Computed values

When TbMn4Au (space group F-43m) is calculated with PBEsol (remark: not the ground state), the volume per atom is 14 Å^3/atom.
We ran r2SCAN on monoclinic Bi5O12V2 (space group C2/m) (spin-restricted) and found that its volume per atom is 14 Å^3/atom.
We ran PBEsol on cubic Ag7Nb (space group Fm-3m) and found that its volume per atom is 17 Å^3/atom.
When hexagonal CoSiTi (space group P-62m) is calculated with r2SCAN, the volume per atom is 13 Å^3/atom.
When tetragonal CoIn5Y (space group P4/mmm) (uniaxial strain ∥ [001]: +2.4%) is calculated with PBEsol, the volume per atom is 22 Å^3/atom.
We ran r2SCAN on orthorhombic CCr2N3Ti2 (space group Cmm2) (uniaxial strain ∥ [001]: +1%) and found that its volume per atom is 9 Å^3/atom.
When BaNdV2O5 (space group P4/mmm) is calculated with r2SCAN (remark: doubtful), the volume per atom is 13 Å^3/atom.
When orthorhombic Al2O6PbSn (space group Amm2) is calculated with r2SCAN+rVV10, the volume per atom is 11 Å^3/atom.
We ran r2SCAN on Sc2TiP3 (space group P-3m1) and found that its volume per atom is 18 Å^3/atom.
We ran PET-OMat-S (machine-learned potential) on tetragonal Al2CoCuRu2Ti2 (space group P-4m2) and found that its volume per atom is 14 Å^3/atom.
When hexagonal C2Cr3Ga (space group P6_3/mmc) is calculated with PBEsol, the volume per atom is 10 Å^3/atom.
We ran r2SCAN on monoclinic Ag4Pd2Ti (space group C2/m) (uniaxial strain ∥ [010]: -1%) and found that its volume per atom is 16 Å^3/atom.
When Hf4TeSe3 (space group C2) is calculated with PET-OMAD-S (machine-learned potential), the volume per atom is 20 Å^3/atom.
When AuPd2NiSn2 (space group P3m1) is calculated with PET-OMat-S (machine-learned potential), the volume per atom is 17 Å^3/atom.
We ran PBEsol on orthorhombic MgO2Sn (space group Pmmn) and found that its volume per atom is 14 Å^3/atom.
We ran HSE06 on Ti2RuNiSb2 (space group I-42d) and found that its volume per atom is 18 Å^3/atom.
We ran PBEsol on rhombohedral AlGa3PSb3 (space group R3m) (-0.5% equibiaxial strain in (0001)) and found that its volume per atom is 26 Å^3/atom.
When MgRh2Zn3Si2 (space group P3m1) is calculated with PET-OMat-S (machine-learned potential), the volume per atom is 15 Å^3/atom.
We ran MACE-MPA-0 (machine-learned potential) on Zr3Sc3Rh4In6 (space group Amm2) and found that its volume per atom is 20 Å^3/atom.
We ran PET-OMat-S (machine-learned potential) on monoclinic FeIr2 (space group P2_1/m) and found that its volume per atom is 13 Å^3/atom.
We ran PET-OMat-S (machine-learned potential) on orthorhombic Co3Lu2NiSi4 (space group C222) and found that its volume per atom is 14 Å^3/atom.
When stannite Cu2CdSnS4 (space group I-42m) (+1% uniaxial strain along [110]) is calculated with PET-OMat-S (machine-learned potential), the volume per atom is 22 Å^3/atom.
When orthorhombic Bi3Sc4Se (space group Cmmm) (4.5 GPa) is calculated with PBEsol, the volume per atom is 23 Å^3/atom.
We ran SevenNet-0 (machine-learned potential) on tetragonal Be2Se2TeZn (space group I-4m2) and found that its volume per atom is 21 Å^3/atom.